MS-PBEl gives a (1 1 0)-oriented surface of tetragonal Mg2PdBi (P4/mmm) (4.6-Å-thick slab) a workfunction of 3.85 eV.